Computed values

r2SCAN+rVV10 predicts that the reaction H* + H* → H2(g) (recombinative desorption) at the two atoms of one dimer (Si-H and Si-H) on otherwise clean Si(001)-2×1 with an in-plane strain of −1.5% (2.29 nm² surface cell) has a ZPE contribution to the activation energy of -0.10 eV and a zero-point correction to ΔE_rxn, to the separated products of -0.16 eV.
r2SCAN+rVV10 predicts that the reaction O-H* + SiMe3(NMe2) + NH3 → O-SiMe3* + HNMe2 + NH3 (first ligand exchange) on α-cristobalite SiO2(101) with single silanols (one OH per surface Si) at 4.9 per nm² (1.63 nm² surface cell) (remark: the saddle covers only part of the step) has a zero-point vibrational energy (ZPVE) correction to the barrier height, measured from the adsorbed state of 0.02 eV and a ZPE correction to the transition state energy, referenced to the separated reactants of 0.13 eV.
r2SCAN+rVV10 predicts that the etch step (*Ge)(*GeH)(*Si)Si(OH) + H2O(g) + H2O(g) → (*GeH)(*Si)Si(OH)2 + *GeH + H2O(g) (H2O breaking the Si-Ge back bond, with a second H2O as the proton's relay) on slab of Si0.5Ge0.5(100) with OH and H bonded to the Si and Ge atoms of each dimer, respectively, on alternating sides of the row (1.22 nm² surface cell, reaction at Si breaking its 2.39 Å bond, initial-state bond distances 1.66 Å (O), 2.36 Å (Si), 2.39 Å (Ge) and 2.47 Å (Ge)) (remark: one random arrangement of the alloy) has a ZPE correction to E_a (adsorbed state → TS) of -0.12 eV, a zero-point energy correction to the TS energy with respect to the isolated reactants of 0.08 eV, a zero-point correction ΔE_ZPE to the adsorption energy of the co-adsorbed reactant pair of 0.20 eV and a ZPE correction to the reaction energy (separated reactants → separated products) of 0.03 eV.